{"formula": "Ru5Ni", "sg": "P-6m2", "xc": "hybrid DFT (HSE06)", "average DOS within approximately ±0.2 eV of the Fermi level [states/eV per atom]": 0.675}
{"formula": "HfSnS4", "sg": "Cmmm", "xc": "WC", "average DOS within approximately ±0.2 eV of the Fermi level [states/eV per atom]": 0.086}
{"formula": "Pb3CGe2", "sg": "I-4m2", "xc": "r2SCAN+rVV10+SOC", "average DOS within approximately ±0.2 eV of the Fermi level [states/eV per atom]": 0.205}
{"formula": "CoSi2Al6", "sg": "P-62m", "case": "keeping the CoGa2Al6 lattice", "xc": "DFT (LDA)", "average DOS within approximately ±0.2 eV of the Fermi level [states/eV per atom]": 0.346}
{"formula": "ZrPtAg2", "sg": "Cmcm", "xc": "DFT (LDA)", "average DOS within approximately ±0.2 eV of the Fermi level [states/eV per atom]": 0.551}
{"formula": "Hf2AlN MAX phase", "xc": "DFT (LDA)", "average DOS within approximately ±0.2 eV of the Fermi level [states/eV per atom]": 0.341}
{"formula": "L12 TiCo3", "xc": "DFT (LDA)", "remark": "doubtful", "average DOS within approximately ±0.2 eV of the Fermi level [states/eV per atom]": 1.109, "mean Fermi velocity ⟨v_F⟩ [10⁵ m/s]": 2.434, "spin polarisation in the vicinity of the Fermi level [%]": -81.12, "maximum atom-resolved spin moment [μ_B]": 1.075}
{"formula": "Ba2Ag", "sg": "I4/mcm", "xc": "hybrid DFT (HSE06)", "average DOS within approximately ±0.2 eV of the Fermi level [states/eV per atom]": 0.980, "modulus of rigidity (Hill average) [GPa]": 6.59, "Young's modulus (Voigt–Reuss–Hill average) [GPa]": 17.04, "elastic stiffness constant C11 [GPa]": 26.71, "elastic stiffness constant C12 [GPa]": 8.95, "elastic stiffness constant C13 [GPa]": 6.49}
{"formula": "LuScSe2", "sg": "R-3m", "xc": "HISS", "average DOS within approximately ±0.2 eV of the Fermi level [states/eV per atom]": 0.441, "mean Fermi velocity ⟨v_F⟩ [10⁵ m/s]": 7.635}
{"formula": "TiPdCuAu", "sg": "I-4m2", "xc": "WC", "average DOS within approximately ±0.2 eV of the Fermi level [states/eV per atom]": 0.924, "mean Fermi velocity ⟨v_F⟩ [10⁵ m/s]": 1.949, "spin polarisation in the vicinity of the Fermi level [%]": 11.71, "maximum atom-resolved spin moment [μ_B]": 0.190}
{"formula": "Y3AgAl3Si2", "sg": "P-62m", "xc": "hybrid DFT (HSE06)", "remark": "doubtful", "average DOS within approximately ±0.2 eV of the Fermi level [states/eV per atom]": 0.408}
{"formula": "PdSiTe", "sg": "F-43m", "xc": "DFT-PBEsol", "average DOS within approximately ±0.2 eV of the Fermi level [states/eV per atom]": 0.225, "mean Fermi velocity ⟨v_F⟩ [10⁵ m/s]": 4.770, "modulus of rigidity (Hill average) [GPa]": 14.85, "Young's modulus (Voigt–Reuss–Hill average) [GPa]": 42.50, "elastic stiffness constant C11 [GPa]": 137.4, "elastic stiffness constant C12 [GPa]": 84.81}
{"formula": "HfGeP", "sg": "P4/nmm", "xc": "DFT-PBEsol", "average DOS within approximately ±0.2 eV of the Fermi level [states/eV per atom]": 0.314}
{"formula": "NbRu5Al4", "sg": "P4/mmm", "xc": "DFT (LDA)", "average DOS within approximately ±0.2 eV of the Fermi level [states/eV per atom]": 0.625}
{"formula": "CaZn2Cu4", "sg": "I4/mmm", "xc": "r2SCAN+D4", "average DOS within approximately ±0.2 eV of the Fermi level [states/eV per atom]": 0.335}
{"formula": "InAl2P2Sb", "sg": "P3m1", "xc": "WC", "average DOS within approximately ±0.2 eV of the Fermi level [states/eV per atom]": 0.129}
{"formula": "BaCaIrAgN", "sg": "Imma", "case": "+1% biaxial strain in the (001) plane", "xc": "DFT (r2SCAN)", "average DOS within approximately ±0.2 eV of the Fermi level [states/eV per atom]": 0.401, "strain-induced change in total energy [meV/atom]": 2.756, "mean biaxial stress (tension positive) [GPa]": 1.948}
{"formula": "SnGe3C2", "sg": "P3m1", "case": "under 5 GPa pressure", "xc": "DFT (LDA)", "average DOS within approximately ±0.2 eV of the Fermi level [states/eV per atom]": 0.142}
{"formula": "AgCuCdPbSe4", "sg": "I-4", "xc": "optB88-vdW", "average DOS within approximately ±0.2 eV of the Fermi level [states/eV per atom]": 0.260}
{"formula": "Sn3Si4C3", "sg": "R3m", "xc": "r2SCAN+SOC", "average DOS within approximately ±0.2 eV of the Fermi level [states/eV per atom]": 0.164}
{"formula": "Mg6InSn", "sg": "P4/mmm", "xc": "DFT-PBEsol", "average DOS within approximately ±0.2 eV of the Fermi level [states/eV per atom]": 0.431, "modulus of rigidity (Hill average) [GPa]": 20.92, "Young's modulus (Voigt–Reuss–Hill average) [GPa]": 54.17, "elastic stiffness constant C11 [GPa]": 71.94, "elastic stiffness constant C12 [GPa]": 31.23, "elastic stiffness constant C13 [GPa]": 27.70}
{"formula": "MgRh2", "sg": "Fd-3m", "xc": "vdW-DF-cx", "average DOS within approximately ±0.2 eV of the Fermi level [states/eV per atom]": 1.063}
{"formula": "VHfCN", "sg": "P4/nmm", "xc": "HISS+SOC", "average DOS within approximately ±0.2 eV of the Fermi level [states/eV per atom]": 0.268}
{"formula": "LiMgPtAs", "sg": "F-43m", "xc": "rev-vdW-DF2", "average DOS within approximately ±0.2 eV of the Fermi level [states/eV per atom]": 0.154, "mean Fermi velocity ⟨v_F⟩ [10⁵ m/s]": 6.244}